Simulation summary

Compound	Symmetry	Method	Bulk modulus [GPa]
orthorhombic TeTi₂	Pnma, No. 62	PBEsol	118
triclinic zinc molybdenum oxide	-	r2SCAN+U	73
orthorhombic AsCuGeTe	Pca2₁, No. 29	r2SCAN+rVV10	66
Ni4Pt5	I4/mmm	r2SCAN	230